Calculated properties

1. amorphous GaZnO_x (Ga/Zn = 1/2), O atom (neighbours Ga at 1.94 Å (which has 4 O), Zn at 1.99 Å (4 O), Zn at 2.04 Å (3 O), Ga at 2.10 Å (5 O); 2.61 Å from the defect) at interstitial H (charge -1; as H on metal; nearest metals Zn at 1.6 Å, Zn at 1.7 Å, Ga at 2.5 Å, Zn at 2.9 Å and Zn at 2.9 Å): HSE06 ΔSCF on r2SCAN geometries (remark: not checked against measurements; a learned potential made the glass; usually not the lowest form at this charge; includes a lasting rearrangement of the glass; without the cell's charged background, about 0.2 eV higher per unit of positive charge) O 1s core-level binding energy shift relative to the O average in the defect-free film 0.30 eV
2. diffusion of H toward the bulk at the stepped Rh(211) surface, H coverage 15.5 nm⁻² (11 per cell), least strongly bound atom, lowest-energy adsorption site → lowest-energy subsurface site (depth ≤ 2.15 Å), others stay on the surface: BEEF-vdW on rescaled rev-vdW-DF2 geometries (remark: not checked against measurements) overall electronic energy barrier (w/o ZPVE) 0.64 eV
3. amorphous GaZnO_x (Ga/Zn = 1/1), O atom (bonded to 2 Ga and 1 Zn; 3.68 Å from the defect) at interstitial H (charge -1; as a hydroxyl; nearest metals Zn at 2.4 Å, Ga at 2.4 Å, Zn at 2.4 Å, Zn at 2.6 Å and Ga at 3.2 Å): DFT (r2SCAN) (remark: not checked against measurements; a learned potential made the glass; metals trap two of the electrons; includes a lasting rearrangement of the glass; without the cell's charged background, about 0.2 eV higher per unit of positive charge; with the core hole its sign may differ) initial-state contribution to the O 1s binding energy shift from the average over O atoms in the defect-free film -0.15 eV, initial-state O 1s core-level binding energy shift relative to the same atom in the defect-free structure -0.14 eV
4. adsorbate-free rutile-type TiO2(110), ordered monolayer of the phosphonic acid C11H26NO3P (R-PO(OH)2 → RPO3H* + H*, R = 11-aminoundecyl, H* on a surface anion), surface density 3.49 molecules per nm², 2 in each cell: rev-vdW-DF2 (remark: not checked against measurements; sensitive to the slab's thickness; protons moved, so the layer isn't quite the equation's product) per-molecule reaction energy ΔE_r (from the uncoated surface and gaseous reactant, ΔE_r < 0 favorable) -3.30 eV, ΔE_rxn per unit area (vs uncoated surface + gas, negative if exothermic) -11.5 eV/nm²